| formula | space group | case | functional | result |
|---|---|---|---|---|
| V2Co4SiGe3 | Amm2 | - | r²SCAN+rVV10 | N(E) within ~0.4 eV of EF 0.851 states/eV per atom; spin polarization near the Fermi level 2.05 %; maximum spin magnetic moment on a single atom 2.248 μ_B |
| face-centered cubic Rh | - | - | LDA | N(E) within ~0.4 eV of EF 1.316 states/eV per atom |
| AlNiZr | P-62m | Au_Ni center (6-fold site), 11.1% Au | LDA | N(E) within ~0.4 eV of EF 0.579 states/eV per atom |
| Au2Sn3 | P63/mmc | neutral Au vacancy, 40-atom cell | HSE | N(E) within ~0.4 eV of EF 0.365 states/eV per atom |
| SnGe2 | Cmcm | - | OFR2 | N(E) within ~0.4 eV of EF 0.187 states/eV per atom |
| CuCrO4 | Cmcm | - | BEEF-vdW | N(E) within ~0.4 eV of EF 0.394 states/eV per atom; spin polarization near the Fermi level -57.87 %; maximum spin magnetic moment on a single atom 0.575 μ_B |
| Al4TaTi3 | P4/mmm | Ga_Al center (next to 4 Al and 8 Ti), 1 in 16 | GGA-PBEsol | N(E) within ~0.4 eV of EF 0.776 states/eV per atom |
| Fe3CrSb4 | P-3m1 | Bi_Sb center (next to 3 Cr and 3 Fe), 1 in 16 | GGA-PBEsol | N(E) within ~0.4 eV of EF 0.959 states/eV per atom; spin polarization near the Fermi level -18.57 %; net spin magnetisation per cell 20.94 μ_B; maximum spin magnetic moment on a single atom 2.615 μ_B |